Crystal	Space group	System	expt.	Functional	Remark	Result
Co5Al3	Cmmm	-	-	r²SCAN	-	formation energy per atom -0.4 eV/atom
YGeTe3	P-31c	-	-	r²SCAN	-	calculated band gap 1.1 eV
K3Ca12Bi4Se3Br9	Pm-3n	Na incorporated on the Ca sublattice	-	r²SCAN, against HSE06's band edges	-	acceptor ionization energy ΔEA from the valence band edge 0.32 eV; deepest defect energy level (above the VBM or below the CBM, whichever is closer) 0.32 eV; acceptor PL peak energy 1.61 eV; defect capture barrier Eb (classical) 1.66 eV
Rh7AsP3	I4/mmm	-	-	GGA-PBEsol	-	average volume per atom 15 A^3/atom
Ni5Ge2	Cmmm	-	-	r²SCAN	-	total magnetic moment per atom 0.0 μB per atom
Ti7Ga4B8	P-6m2	-	-	r²SCAN	-	total magnetic moment per atom 0.0 μB per atom
Co5Ga	P4/mmm	interstitial H	-	r²SCAN	-	ΔV_rel(H_i) 2.8 Å^3; difference in total cell magnetic moment (with minus without one interstitial H atom) -0.10 μB; total moment difference M_tot(host) − M_tot(host + one H atom) 0.10 μB
InAlSb2	P-4m2	-	-	G0W0 with spin-orbit coupling	-	calculated band gap 1.2 eV
(001)-oriented Rh5CuIn4Ga2 surface	Pmmn	-	-	r²SCAN	on the second side of (001), nearest to Rh	kinetic barrier to dissociative adsorption of H2 gas with the r2SCAN meta-GGA 0.11 eV
FeSi16C15	Cm	-	-	r²SCAN	-	total magnetic moment per atom 0.0 μB per atom
Li3Cu(C6H4O3N)4·4H2O	P1	-	-	r²SCAN	-	ε_elec from r2SCAN 2.99
RbSb	P21/c	-	RbSb (P212121): band gap = 0.88 eV	HSE06	-	calculated minimum direct band gap 1.22 eV; bandgap calculated with spin–orbit coupling (SOC) 1.13 eV
Ta2WS6	C2/m	-	-	r²SCAN	-	crystal density 6.80 g/cc; decomposition energy ΔEd (compound minus competing phases) 78 meV per atom; cohesive energy 5.65 eV/atom; N(EF) 0.30 per eV per atom
HfTaIr6	Fm-3m	-	-	r²SCAN	-	formation energy per atom -0.8 eV/atom
CsSbSe3	P21	-	-	HSE06	-	calculated band gap 2.0 eV
(111)-oriented LaOs2B2 surface	Fddd	-	-	r²SCAN+rVV10	-	E_vac − EF 3.1 eV
La2Hf3O9	P-3c1	-	-	r²SCAN	-	average volume per atom 14 A^3/atom
Rb2FeSi3O9	P-1	-	-	r²SCAN+U	the magnetic order is undecided	total magnetic moment per atom 0.3 μB per atom
Ca3BiI3	P21/m	-	-	r²SCAN+rVV10	-	total magnetic moment per atom 0.0 μB per atom
Hf4Ta12InSe7	P4mm	-	-	r²SCAN+rVV10	-	modulus of rigidity (G) 57 GPa; modulus of elasticity 142 GPa
Y2CSe	P63/mmc	(10-11) surface	-	r²SCAN	-	surface energy γ 1.3 J/m²
indium(III) arsenate	P2/c	-	-	r²SCAN+rVV10	-	energy separation to the next conduction band at the CBM 3.40 eV; minimum VB1–VB2 splitting over states near the VBM 0.00 eV; hole effective mass in the lightest direction 3.38 mₑ; hole effective mass in the heaviest direction 6.70 mₑ; absolute VBM offset between spin channels 0.00 eV; separation ΔE between the top valence band and the next lower band at the hole band edge 0.51 eV
Ag2CuReO4Te	P212121	-	-	r²SCAN	-	formation energy per atom -0.9 eV/atom
Mg3ZnO4	Pmma	-	-	HSE06	-	minimum vertical separation between the two lowest conduction bands near the CBM (HSE06, up to 5 eV) 2.42 eV
La7Cu16SnO32	P1	-	-	HSE06	-	formation energy per atom -1.6 eV/atom
Ba4As2Se	Pnma	neutral vacant Se site	-	r²SCAN	-	M_tot(with vacancy) − M_tot(pristine) 0.00 μB
AcTh3Ru4	Pm	-	-	r²SCAN	-	crystal density 11.92 g/cc; decomposition energy ΔEd (compound minus competing phases) 92 meV per atom; cohesive energy 6.17 eV/atom; N(EF) 0.60 per eV per atom
OsRh2Pt	I4/mmm	-	-	r²SCAN	-	calculated band gap 0.0 eV
HfTi2Nb2Sn2B8	P-6m2	-	-	r²SCAN	-	crystal density 7.54 g/cc; decomposition energy ΔEd (compound minus competing phases) 96 meV per atom; cohesive energy 6.43 eV/atom; N(EF) 0.27 per eV per atom
CuIn5S8	R-3m	-	-	a learned potential, on slabs that it relaxed and DFT didn't	-	Wulff-averaged surface energy from slabs optimized by a machine learning interatomic potential without DFT relaxation 0.56 J/m²; surface area share of the dominant form in the equilibrium morphology (slabs relaxed by ML potential, not DFT) 39 %; Wulff shape flatness (MLIP-relaxed slabs, no DFT relaxation) 1.12; equilibrium crystal shape (ECS) elongation from MLFF-relaxed slabs without DFT relaxation 1; equilibrium morphology sphericity (slabs optimised by ML potential, not by DFT) 0.93
B-tantalum(V) oxide	-	-	Ta2O5 (β, orthorhombic): formation enthalpy = -2047.3 kJ/mol	r²SCAN	-	formation energy per atom -3.1 eV/atom
BiMg2ScO6	R3	-	-	HSE06	-	calculated minimum direct band gap 3.51 eV; crystal density 5.73 g/cc; decomposition energy ΔEd (compound minus competing phases) 40 meV per atom